Task: estimate the r²SCAN result for Hf4Mn2Fe5Co [C2/m] (remark: doubtful).
Answer: energy relative to the composition-weighted average of Hf2MnCo3 and Hf2MnFe3 in their R-3m forms -14.09 meV/atom